Relaxed structures from a DFT study of Si on Hf's site near the interface of orthorhombic Hf0.5Zr0.5O2(100) on amorphous SiO2

They can include metastable forms and reference structures, such as a clean host or a free molecule. Learned potentials proposed many of the starting structures, and made any amorphous part.

A periodic cell (Hf49O348Si75Zr50, charge -1, net moment 1 μB), relaxed in HSE06:
522
Lattice="11.3553 11.343 0 -11.2586 11.343 0 0 0 25.8547" pbc="T T T"
O -1.614 7.974 0.023
O -1.561 19.329 0.026
O -0.106 10.247 0.051
O -4.524 12.418 0.114
O -0.045 21.589 0.059
O 2.886 6.002 0.157
O 4.944 7.66 0.24
O 6.799 12.399 0.189
O 2.931 17.34 0.166
O 0.354 6.778 0.323
O -6.351 7.639 0.256
O -4.039 8.841 0.274
O 7.269 8.843 0.265
O -1.948 13.215 0.27
O 9.367 13.224 0.281
O 0.403 18.127 0.319
O -8.848 10.934 0.391
O 2.45 10.919 0.377
O -6.333 15.516 0.402
O 4.949 15.469 0.411
Zr -2.144 15.462 0.941
Zr -2.189 4.119 0.961
Hf 1.109 4.977 0.971
Zr -8.832 13.16 0.976
Zr 2.452 13.175 0.965
Hf 1.139 16.318 0.963
Hf -7.736 9.325 1.123
Hf 3.555 9.3 1.079
Zr -0.011 8.591 1.208
Zr 0.047 19.929 1.217
Zr 4.65 5.862 1.316
Zr -4.465 10.721 1.262
Zr 6.838 10.68 1.298
Hf -5.332 14.136 1.326
Zr 4.699 17.175 1.305
Hf -3.078 7.391 1.415
Hf -0.805 11.945 1.448
Hf 10.517 11.941 1.44
Hf 5.958 14.118 1.374
Hf -3.022 18.738 1.414
O -2.516 10.728 1.743
O -0.392 3.704 1.845
O 8.798 10.745 1.755
O 4.286 12.949 1.784
O -7.002 12.981 1.8
O -0.346 15.051 1.834
O -4.712 6.186 1.872
O 1.86 8.445 1.893
O -4.67 17.576 1.875
O 1.916 19.807 1.907
O -5.938 10.107 2.44
O 5.316 10.067 2.407
O -3.588 14.69 2.355
O 2.062 14.75 2.448
O 7.736 14.658 2.437
O 0.934 1.09 2.454
O 2.014 3.397 2.458
O 0.983 12.424 2.455
O -2.418 5.602 2.593
O 3.178 5.567 2.639
O -1.389 7.916 2.566
O -2.355 16.956 2.584
O -1.346 19.279 2.573
O -7.144 7.934 2.687
O 4.15 7.895 2.671
O -0.283 10.227 2.695
O -4.738 12.378 2.664
O 3.264 16.932 2.668
O -0.216 21.576 2.695
O 6.516 12.354 2.757
O 0.703 6.135 2.941
O 0.761 17.503 2.929
O -3.802 8.642 2.995
O 7.493 8.699 2.968
O -8.259 10.737 3.021
O 3.014 10.727 3.014
O -5.971 15.384 3.024
O 5.342 15.381 3.005
O -1.516 1.626 3.105
O -1.467 12.986 3.094
Zr 0.241 2.85 3.619
Zr 2.416 7.309 3.628
Zr 4.63 11.838 3.615
Zr 0.287 14.194 3.626
Zr 2.479 18.666 3.633
Zr -4.252 5.118 3.659
Zr -2.047 9.687 3.739
Zr 9.284 9.7 3.728
Zr -6.568 11.892 3.652
Zr -4.174 16.453 3.654
Hf 3.425 4.048 3.992
Hf -1.007 6.3 4.024
Hf -5.64 8.597 3.996
Hf 5.655 8.571 3.967
Hf -10.005 10.877 3.965
Hf 1.251 10.877 3.982
Hf -3.337 13.165 4.031
Hf 7.995 13.154 4.028
Hf 3.474 15.415 4.022
Hf -0.944 17.635 4.035
O -7.797 13.313 4.447
O -0.972 4.244 4.524
O -5.471 6.53 4.483
O 5.809 6.504 4.497
O 1.269 8.787 4.505
O -3.165 11.101 4.545
O 8.117 11.105 4.537
O 3.571 13.329 4.462
O -0.855 15.613 4.536
O 1.329 20.152 4.512
O -3.773 14.94 4.923
O 0.516 1.282 5.015
O 5.077 10.337 5.019
O 0.569 12.619 5.019
O 2.795 5.795 5.117
O -1.722 8.089 5.064
O -6.268 10.332 5.052
O 7.348 14.904 5.062
O 2.801 17.146 5.12
O -1.671 19.455 5.065
O 1.662 3.553 5.229
O -2.833 5.832 5.227
O -5.101 12.586 5.18
O 1.746 14.88 5.24
O -2.771 17.202 5.226
O -7.356 8.061 5.284
O 3.955 8.08 5.273
O -0.563 10.364 5.273
O -0.532 21.728 5.271
O 6.257 12.632 5.353
O 0.215 6.531 5.703
O -4.338 8.842 5.683
O 6.963 8.817 5.667
O -8.833 11.102 5.721
O 2.499 11.091 5.696
O 4.741 15.603 5.712
O 0.263 17.905 5.717
O -2.077 13.349 5.769
O 9.227 13.38 5.751
O -6.66 15.522 5.818
Zr -8.998 13.139 6.25
Zr -2.207 4.093 6.301
Zr 4.583 6.371 6.306
Zr 0.081 8.626 6.273
Zr 6.857 10.879 6.286
Zr -4.482 11 6.284
Zr 2.355 13.137 6.283
Zr -2.231 15.388 6.312
Zr 4.616 17.674 6.29
Zr 0.137 19.992 6.269
Hf -3.2 7.452 6.594
Hf -7.651 9.68 6.615
Hf 3.655 9.685 6.608
Hf -0.899 11.96 6.615
Hf 10.403 11.974 6.598
Hf -3.113 18.782 6.59
Hf 1.372 5.137 6.659
Hf 5.903 14.22 6.668
Hf 1.386 16.464 6.654
Si -5.975 14.421 6.866
O -4.886 6.251 7.117
O 1.933 8.569 7.134
O -4.83 17.582 7.121
O -0.366 4.003 7.168
O -2.624 10.822 7.171
O 8.676 10.851 7.183
O 4.182 13.095 7.192
O -7.114 13.224 7.18
O -0.334 15.324 7.175
O 1.97 19.943 7.156
O 0.801 1.157 7.572
O -1.414 7.958 7.639
O 5.407 10.239 7.644
O 0.889 12.461 7.58
O -1.345 19.338 7.647
O 3.146 5.671 7.707
O -5.915 10.239 7.654
O 7.669 14.785 7.721
O 3.179 17.005 7.686
O -2.539 5.696 7.845
O -0.259 10.203 7.825
O -2.479 17.116 7.835
O -0.218 21.586 7.828
O 1.974 3.405 7.938
O -7.044 7.988 7.882
O 4.282 7.981 7.861
O 2.026 14.737 7.943
O -3.407 14.829 7.935
O -4.692 12.402 8.039
O 6.567 12.51 7.994
O 0.757 6.285 8.335
O -3.782 8.566 8.346
O 7.532 8.598 8.323
O -8.228 10.91 8.34
O -6.048 15.258 8.348
O 0.809 17.628 8.336
O -1.543 1.774 8.421
O 3.078 10.823 8.366
O 5.29 15.322 8.416
O -1.445 13.022 8.452
Zr 0.158 2.891 8.936
Zr -4.37 5.232 8.908
Zr 2.501 7.446 8.877
Zr -2.082 9.762 8.875
Zr 9.239 9.752 8.883
Zr 0.202 14.227 8.937
Zr -4.245 16.547 8.889
Zr 2.546 18.778 8.879
Zr -6.458 11.984 8.973
Zr 4.789 11.982 8.959
Hf -10.067 10.836 9.133
Hf 1.224 10.834 9.138
Hf -1.103 6.438 9.174
Hf -1.036 17.784 9.18
Hf -5.599 8.716 9.286
Hf 5.722 8.696 9.285
Hf -3.336 13.291 9.325
Hf 3.463 15.386 9.346
Hf 3.362 4.051 9.396
Hf 7.974 13.282 9.355
O -5.602 6.624 9.689
O 5.713 6.601 9.684
O 1.224 8.777 9.658
O 1.278 20.134 9.66
O -0.991 4.37 9.825
O -0.92 15.726 9.839
O -2.966 11.268 10.032
O 8.319 11.295 9.989
O -7.704 13.331 10.002
O 3.602 13.322 9.995
O 0.672 1.233 10.077
O 0.727 12.572 10.089
O -1.704 8.178 10.232
O 5.19 10.471 10.233
O -1.649 19.52 10.236
O 2.714 5.853 10.269
O -6.136 10.481 10.254
O 2.785 17.181 10.253
O -2.891 5.989 10.399
O -0.565 10.395 10.356
O 7.354 15.064 10.412
O -2.83 17.326 10.39
O -0.527 21.744 10.363
O 3.901 8.211 10.542
O -3.995 15.081 10.475
O 1.615 3.567 10.623
O -7.411 8.214 10.557
O -5.055 12.808 10.638
O 6.251 12.808 10.641
O 1.669 14.898 10.633
O 7.028 8.965 10.946
O -0.001 6.573 11.01
O -4.294 8.972 10.958
O -6.606 15.664 11.023
O 4.714 15.664 11.047
O 0.076 17.931 11.009
O -2.14 2.233 11.142
O -9.02 10.858 11.113
O 2.294 10.857 11.116
O -2.088 13.583 11.132
Zr 4.474 6.418 11.43
Zr 0.123 8.687 11.437
Zr 4.509 17.76 11.443
Zr 0.185 20.035 11.445
Zr -2.262 4.297 11.489
Zr -9.067 12.895 11.501
Zr 2.229 12.909 11.505
Zr -2.216 15.63 11.491
Hf -1.303 11.767 11.645
Zr -4.55 10.983 11.69
Zr 6.735 10.976 11.683
Hf 10.015 11.766 11.661
Hf -3.073 7.576 11.828
Hf 1.277 16.619 11.844
Hf -3.016 18.913 11.832
Hf 1.225 5.298 11.859
Hf -5.345 14.412 12.103
Hf 5.953 14.406 12.108
O -4.92 6.397 12.155
O 6.393 6.391 12.155
O 1.811 8.257 12.29
Hf -7.944 9.517 12.316
Hf 3.348 9.508 12.306
O 1.866 19.62 12.304
O -0.439 4.012 12.512
O -0.394 15.352 12.518
O 0.273 1.501 12.576
O 8.446 11.142 12.603
O -2.856 11.164 12.633
O 0.313 12.842 12.582
O 3.007 5.841 12.828
O 3.046 17.184 12.824
O -1.418 8.202 12.881
O -0.355 10.349 12.931
O -1.363 19.548 12.882
O -0.305 21.7 12.945
O -2.526 5.823 12.989
O -7.798 12.351 12.975
O 3.509 12.368 12.976
O -2.478 17.164 12.989
O -6.138 10.417 13.09
O 5.155 10.418 13.076
O -5.184 12.638 13.136
O 6.124 12.631 13.14
O -6.685 7.76 13.181
O 4.627 7.761 13.17
O 7.5 15.175 13.228
O 1.89 3.296 13.266
O 1.94 14.633 13.269
O -3.805 15.168 13.252
Si 0.283 2.88 13.393
Si 0.329 14.22 13.397
O -4.011 8.304 13.531
O 7.296 8.306 13.523
Si -5.195 7.261 13.566
Si 6.114 7.259 13.563
O -6.734 14.794 13.561
O 4.58 14.788 13.575
O 0.802 5.878 13.776
Si -6.471 11.873 13.782
Si 4.828 11.872 13.779
O 0.844 17.214 13.766
Si -0.978 9.302 14.012
Si -0.929 20.644 14.019
Si -3.495 5.177 14.14
Si -3.444 16.519 14.145
O -8.59 9.878 14.187
O 2.708 9.879 14.175
Si 2.281 6.149 14.316
Si 2.317 17.489 14.314
Si 3.162 3.534 14.374
Si 3.209 14.872 14.377
O -4.817 6.045 14.612
O -4.765 17.394 14.615
O -0.271 2.676 14.847
O 0.301 8.755 14.817
O 0.35 20.101 14.824
O -0.208 14.027 14.858
O -2.107 9.61 15.131
O 9.197 9.607 15.134
O 2.891 4.911 15.168
O 2.528 7.465 15.194
Si 1.871 8.951 15.176
O 2.936 16.253 15.163
O 2.566 18.802 15.197
Si 1.921 20.295 15.183
O -6.503 12.034 15.41
O 4.799 12.025 15.409
O -2.622 5.002 15.486
O -8.394 13.722 15.475
O 2.914 13.723 15.483
O -2.566 16.355 15.49
O -10.904 11.647 15.985
O 0.4 11.646 15.988
Si -0.246 1.78 16.187
Si -0.197 13.124 16.19
Si -7.161 13.19 16.366
Si 4.148 13.184 16.367
O -1.799 7.363 16.461
O -6.202 14.503 16.544
O 5.116 14.491 16.546
O -1.741 18.71 16.474
Si -2.096 8.953 16.624
O -1.753 12.947 16.579
O 9.559 12.941 16.594
Si -2.047 20.299 16.63
Si -1.911 5.777 16.729
O 1.781 9.564 16.695
Si -1.857 17.123 16.735
O 1.828 20.91 16.703
O -0.514 5.026 17.057
Si 0.543 10.501 17.149
O -0.464 16.365 17.069
Si 0.59 21.85 17.152
O 0.543 2.654 17.294
O 0.585 13.988 17.31
O -3.771 14.409 17.339
O -3.519 9.154 17.428
O 7.788 9.159 17.433
O -0.858 9.688 17.39
O 7.544 14.403 17.355
O -0.814 21.042 17.393
Si -5.229 14.923 17.761
Si 6.083 14.914 17.767
O 3.715 12.749 17.874
O -7.593 12.754 17.874
Si -2.559 13.508 17.854
Si 8.761 13.508 17.872
Si -0.221 3.822 18.114
O -2.689 5.567 18.113
Si -0.183 15.157 18.125
O -2.641 16.913 18.116
O -5.174 16.497 18.16
O 6.135 16.489 18.163
O 0.844 11.334 18.508
O -10.48 11.352 18.509
O -1.559 3.097 18.707
O -3.144 12.253 18.665
O 8.182 12.264 18.702
O -1.528 14.432 18.704
Si -4.23 8.912 18.893
Si 7.079 8.918 18.899
Si -3.98 5.806 19.014
Si -3.934 17.153 19.013
O -5.71 14.088 19.056
O 5.598 14.081 19.061
O -5.842 9.05 19.189
O 5.468 9.063 19.194
O 0.666 4.334 19.333
O -3.997 7.378 19.291
O 7.307 7.382 19.293
Si -7.019 13.192 19.345
Si 4.286 13.187 19.345
O 0.694 15.666 19.354
O 1.294 6.89 19.695
O 1.331 18.226 19.693
O -3.52 9.951 19.907
O 7.797 9.95 19.914
Si 0.32 10.934 19.983
Si -2.802 11.391 19.98
Si 8.513 11.389 20.012
O 0.643 20.706 20.025
Si 0.374 22.278 19.988
O 0.584 9.362 20.053
O -1.236 11.204 20.129
O -6.571 11.873 20.135
O 4.729 11.868 20.137
O 10.079 11.203 20.172
O -3.853 5.069 20.437
Si 1.165 5.428 20.379
O -8.209 8.692 20.424
O 3.098 8.706 20.432
O -7.968 14.001 20.395
O 3.337 13.999 20.394
O -3.806 16.411 20.433
Si 1.208 16.767 20.385
Si 1.56 8.223 20.577
Si -6.606 8.783 20.617
Si 4.702 8.792 20.621
Si 1.606 19.563 20.565
O 2.628 5.082 20.929
O 2.678 16.425 20.919
O 1.04 11.76 21.149
O -10.241 11.746 21.153
O -3.277 12.239 21.24
O -6.186 15.694 21.238
O 5.122 15.69 21.238
O 8.024 12.218 21.282
Si 3.561 3.893 21.445
O -6.09 7.448 21.374
O 5.219 7.452 21.368
Si 3.608 15.236 21.441
O 0.187 5.522 21.669
O -6.241 9.938 21.695
O 5.069 9.943 21.704
Si -6.569 11.505 21.716
Si 4.725 11.508 21.719
Si -4.681 15.959 21.711
Si 6.626 15.958 21.714
O 0.244 16.868 21.684
O 1.053 7.942 22.092
O 1.094 19.299 22.081
O -4.034 14.598 22.263
O 7.276 14.598 22.267
O -7.983 11.763 22.391
O 3.303 11.753 22.382
Si -4.01 13.002 22.421
Si 7.28 13.003 22.442
O -5.499 12.394 22.534
O 5.783 12.412 22.537
Si -9.556 11.975 22.584
Si 1.732 11.981 22.578
Si 0.456 6.622 22.839
O -4.753 17.112 22.846
Si 0.507 17.982 22.841
O -4.806 5.766 22.852
Si -5.831 7.024 22.919
Si 5.479 7.024 22.911
O 3.348 3.653 23.037
O 3.391 14.998 23.032
O 1.39 2.106 23.174
O 1.426 13.458 23.162
O 4.1 6.686 23.661
O -0.898 6.759 23.699
O -10.059 10.899 23.693
O 1.225 10.907 23.687
O 4.149 18.033 23.675
O -0.85 18.124 23.695
O -5.128 8.219 23.778
O 6.183 8.218 23.768
O -3.145 12.731 23.763
O 8.119 12.736 23.801
O 1.63 6.226 23.854
O 1.68 17.601 23.861
Si 2.534 14.18 24.145
Si 2.497 2.834 24.156
Si 2.838 6.949 24.675
Si 2.89 18.306 24.695
O -7.946 13.074 24.986
O 3.338 13.069 24.975
O 2.672 8.474 25.172
O 2.735 19.828 25.203
Si -1.105 6.436 25.292
Si -5.424 8.669 25.286
Si 5.886 8.681 25.271
Si -10.155 11.086 25.281
Si 1.139 11.088 25.276
Si -3.314 13.248 25.26
Si 7.981 13.24 25.305
Si -1.057 17.792 25.286
O 1.871 3.567 25.513
O -0.614 4.796 25.548
O 1.908 14.916 25.5
O -0.564 16.151 25.529
O -3.792 14.753 25.594
O -6.092 10.096 25.668
O 5.222 10.107 25.651
O 7.495 14.74 25.661
O 0.595 1.208 25.79
O -2.653 5.888 25.837
O 0.636 12.553 25.793
O -2.605 17.244 25.831
